Simulation summary

Formula  Space group  System  Theory  Remark  Formation energy [eV]
Au4 Ge1 P10  R3m, no. 160  neutral P-on-Au antisite defect (4-fold site), 30 atoms per supercell, pure elements as reference  TM  doubtful: it includes the strain energy of another functional's geometry  2.9
Nb1 Ru4 Y3  P4/mmm, no. 123  neutral Ru-on-Nb antisite defect, 32 atoms per supercell, pure elements as reference  HSE  doubtful: it includes the strain energy of another functional's geometry  3.2
Cd4 Hg1 S6 Zn1  P3m1, no. 156  neutral Hg-on-S antisite defect (site 5 of 6), 36 atoms per supercell, pure elements as reference  GGA-PBEsol  doubtful  3.7
La2 Pd9 Zr1  P4/mmm, no. 123  neutral La monovacancy, 24 atoms per supercell, pure elements as reference  OFR2  doubtful: it includes the strain energy of another functional's geometry  5.3
B6 Ba2 O12 Pb1  R-3, no. 148  neutral O monovacancy (next to 2 B), 42 atoms per supercell, pure elements as reference  GGA-PBEsol  -  5.5
Pd14 Sc1 V1  P4/mmm, no. 123  neutral Pd monovacancy (site 2 of 5), 32 atoms per supercell, pure elements as reference  PET-OMat-S (machine-learned potential)  -  0.9
Ca2Pt3NiGe4  P-4m2  neutral Ge vacancy (site 2 of 3), 30-atom cell, from the pure elements  GGA-PBEsol  doubtful  1.3
ordered NbAs0.125P0.875  P1, no. 1  neutral interstitial O, 32 atoms per supercell, pure elements as reference  N12  doubtful: it includes the strain energy of another functional's geometry  -1.5
Ag1 Ni8 Y3  Cm, no. 8  neutral Y-on-Ni antisite defect (site 2 of 4), 36 atoms per supercell, pure elements as reference  GGA-PBEsol  doubtful: it relaxed to a cell whose proportions differ from the given one's by over 8%  2.5
Ga6 Rh1 Sr1  P4/mmm, no. 123  neutral Rh interstitial, 32 atoms per supercell, pure elements as reference  MACE-MPA-0 (machine-learned potential)  -  -0.7
Nb13W3  Amm2  neutral Nb vacancy (site 3 of 7), 32-atom cell, Nb-rich  HSE  doubtful: it includes the strain energy of another functional's geometry  3.4
Se2 Te1 Zn3  P3m1, no. 156  neutral Se-on-Te antisite defect, 24 atoms per supercell, pure elements as reference  PBEsol+D3(BJ)  doubtful: it includes the strain energy of another functional's geometry  -0.7
Al1 Ga2 In4 P7  R3m, no. 160  neutral P monovacancy (site 3 of 7), 42 atoms per supercell, pure elements as reference  AM05  doubtful: it includes the strain energy of another functional's geometry  2.2
Ca2 Pt3 Rh1  R-3m, no. 166  neutral interstitial C, 24 atoms per supercell, pure elements as reference  r²SCAN  -  2.4
NbW4Mo  P3m1  neutral W vacancy (next to 8 W), 36-atom cell, from the pure elements  PET-OMat-S (machine-learned potential)  -  4.2
F2 O9 Pb2 Ti4  C2/m, no. 12  neutral Pb interstitial, 34 atoms per supercell, pure elements as reference  GGA-PBEsol  -  4.7